Simulation summary

optB88-vdW//r²SCAN+rVV10 predicts that the reaction [C4H7O]* + MoCl5 → Cl* + [C4H7O]MoCl4* at a full inhibitor layer of butanal (bound by butanal → C4H7O* + ½ H2; 5.4 per nm²) on bare Pt(111) (1.67 nm² cell) (remark: not checked against measurements; the reference layer relaxed to a lower form) has an energy change of reaction from isolated reactants to adsorbed products of 0.97 eV.

transition-state theory on optB88-vdW//r²SCAN+rVV10 predicts that the reaction C5H14NSi* → CH2* + C4H12NSi* at a full inhibitor layer of (dimethylamino)trimethylsilane (bound by SiMe3(NMe2) → SiC5H14N* + ½ H2; 2.2 per nm²) on clean Ru(10-10) (0.92 nm² cell) (remark: r2SCAN+rVV10 missed its lab check on layers' densities and losses; faster ways of decomposing weren't searched; its electronic state is in doubt; r2SCAN+rVV10's magnetism here may be an artefact; the product can fall back, so it assumes a further step that takes 1 s; the products may lie far above their lowest places; with estimated vibrations) has a log₁₀ of the net reaction rate per surface site (s⁻¹) at 150 °C, side reactions ignored of 2.4, a log₁₀ of the net reaction rate per surface site (s⁻¹) at 250 °C, side reactions ignored of 1.8, a log₁₀ of the net reaction rate per surface site (s⁻¹) at 350 °C, side reactions ignored of 1.3 and a log₁₀ of the net reaction rate per surface site (s⁻¹) at 450 °C, side reactions ignored of 1.0.

optB88-vdW//r²SCAN+rVV10 gives the reaction GeCl4 → GeCl3* + Cl* on (2×1)-reconstructed Si0.5Ge0.5(100) with each dimer atom capped by one H (1.22 nm² cell) (remark: r2SCAN+rVV10 missed its lab check on barriers; one random arrangement of the alloy; other bonds change too) an E_a from the adsorbed state of 1.40 eV and a transition-state energy referenced to the reactants at infinite separation of 0.94 eV.

transition-state theory on optB88-vdW//r²SCAN+rVV10 gives the reaction Mo(NMe2)3* + H2 → MoH(NMe2)2* + HNMe2 on AlN(0001), with NH2 on three in four of the top Al atoms and NH3 on the rest, carrying the product of N-H* + Mo(NMe2)4 → N-Mo(NMe2)3* + HNMe2 (1.00 nm² cell, gas at 10 Pa) (remark: not checked against measurements; the polar slab has an unscreened field; the precursor's own reaction is doubtful; the reference surface relaxed to a lower form) a base-10 logarithm of the reverse rate coefficient in s⁻¹ at 250 °C of 9.2.